BaLaSbTe (P4/mmm, no. 123) | r2SCAN meta-GGA | ρ 5.57 g/cm³ | crystal binding energy relative to isolated atoms 4.41 eV per atom
TiW4 (R-3m, no. 166) | r2SCAN meta-GGA | ρ 16.44 g/cm³ | energy relative to the most stable decomposition products -11 meV per atom | crystal binding energy relative to isolated atoms 7.40 eV per atom | D(E_F) 0.41 per eV per atom
ErIn2Ga4 (Cmmm, no. 65) | r2SCAN meta-GGA | ρ 7.53 g/cm³ | D(E_F) 0.366 per eV per atom
FeCoNi2 (P4/mmm, no. 123) | r2SCAN meta-GGA | ρ 8.83 g/cm³ | energy relative to the most stable decomposition products 22 meV per atom | D(E_F) 0.59 per eV per atom
Na3WSb3Te2O18 (P321, no. 150) | r²SCAN+rVV10 | ρ 5.88 g/cm³ | energy relative to the most stable decomposition products 12 meV per atom | crystal binding energy relative to isolated atoms 4.52 eV per atom
Na5Ca2N (R-3m) | r2SCAN meta-GGA | ρ 1.38 g/cm³ | energy relative to the most stable decomposition products 6 meV per atom | crystal binding energy relative to isolated atoms 2.12 eV per atom | D(E_F) 0.37 per eV per atom
LiMg4Pd4GeSb3 (Pmm2, no. 25) | r²SCAN+rVV10 | ρ 6.53 g/cm³ | energy relative to the most stable decomposition products 83 meV per atom | crystal binding energy relative to isolated atoms 3.57 eV per atom | D(E_F) 0.29 per eV per atom
magnesium germanium phosphide (MgGeP2) (P-4m2, no. 115) | r2SCAN meta-GGA | ρ 3.00 g/cm³ | energy relative to the most stable decomposition products 72 meV per atom | crystal binding energy relative to isolated atoms 3.42 eV per atom [experimental value: MgGeP2 (sphalerite, F-43m): density 2.92 g/cm³ (298 K, X-ray)]
GaTiSbO6 (P42nm) | r²SCAN+U | ρ 5.80 g/cm³ | energy relative to the most stable decomposition products 7 meV per atom
NbAl5 (P6322, no. 182) | r2SCAN meta-GGA | ρ 3.93 g/cm³ | energy relative to the most stable decomposition products 90 meV per atom | crystal binding energy relative to isolated atoms 4.30 eV per atom | D(E_F) 0.69 per eV per atom
LiTi5N6 (C2/m) | DFT (PBEsol) | ρ 5.02 g/cm³ | energy relative to the most stable decomposition products -21 meV per atom | D(E_F) 0.31 per eV per atom
MnFe2GeN (I4/mcm) | r2SCAN meta-GGA | ρ 7.12 g/cm³ | energy relative to the most stable decomposition products 110 meV per atom | crystal binding energy relative to isolated atoms 4.41 eV per atom | D(E_F) 0.44 per eV per atom
half-Heusler LuPtSb (F-43m) | r²SCAN+rVV10 | ρ 12.08 g/cm³ | energy relative to the most stable decomposition products -206 meV per atom | crystal binding energy relative to isolated atoms 5.80 eV per atom
Na7Ge3Se7 (P-1, no. 2) | r²SCAN+rVV10 | ρ 3.67 g/cm³ | energy relative to the most stable decomposition products 26 meV per atom | crystal binding energy relative to isolated atoms 3.25 eV per atom
cesium lithium molybdate (CsLiMoO4) (F-43m, no. 216) | r2SCAN meta-GGA | ρ 3.34 g/cm³ | energy relative to the most stable decomposition products 7 meV per atom | crystal binding energy relative to isolated atoms 5.07 eV per atom
MgTaOsGa (F-43m, no. 216) | r2SCAN meta-GGA | ρ 12.55 g/cm³ | energy relative to the most stable decomposition products 79 meV per atom | crystal binding energy relative to isolated atoms 5.39 eV per atom
silicon dicarbide (SiC2) (R-3m, no. 166) | r2SCAN meta-GGA | ρ 1.62 g/cm³ | energy relative to the most stable decomposition products 926 meV per atom | crystal binding energy relative to isolated atoms 5.91 eV per atom
Pb2Bi2O7 (Ima2) | r2SCAN meta-GGA | ρ 9.06 g/cm³ | energy relative to the most stable decomposition products 65 meV per atom | crystal binding energy relative to isolated atoms 3.80 eV per atom
SnP2O6 (R-3) | r2SCAN meta-GGA | ρ 3.84 g/cm³ | energy relative to the most stable decomposition products 45 meV per atom | crystal binding energy relative to isolated atoms 5.10 eV per atom [experimental value: SnP2O6 (amorphous): density 3.38 g/cm³ (296 K)]
CaB2O4 (P63) | r2SCAN meta-GGA | ρ 3.34 g/cm³ | energy relative to the most stable decomposition products 29 meV per atom | crystal binding energy relative to isolated atoms 6.60 eV per atom [experimental value: CaB2O4 (calciborite, Pccn): density 2.88 g/cm³ (directly measured, natural mineral)]
BeScAlSnO6 (Pna21, no. 33) | r2SCAN meta-GGA | ρ 4.80 g/cm³ | crystal binding energy relative to isolated atoms 6.01 eV per atom
thallium indium diselenide (TlInSe2) (R-3m, no. 166) | r²SCAN+rVV10 | ρ 7.42 g/cm³ | energy relative to the most stable decomposition products 16 meV per atom | crystal binding energy relative to isolated atoms 3.25 eV per atom [experimental value: TlInSe2 (tetragonal, I4/mcm): density 7.18 g/cm³ (single crystal, 293 K)]
Ca2AgNi2V3O12 (P21/c, no. 14) | r²SCAN+U | ρ 4.33 g/cm³ | energy relative to the most stable decomposition products 36 meV per atom
TiPt5Cd2 (P4/mmm, no. 123) | r2SCAN meta-GGA | ρ 16.18 g/cm³ | crystal binding energy relative to isolated atoms 5.05 eV per atom | D(E_F) 0.268 per eV per atom